Formula, Case, Theory, Remark, E_vac − E_VBM [eV]
GeBi₂Te₄, "2D sheet, biaxially strained in plane by -0.5%", GGA-PBEsol, doubtful, 4.6
In8Te2Se5S, "sheet, +3% uniaxial strain in its plane, at right angles to a shortest lattice vector", GGA-PBEsol, -, 5.8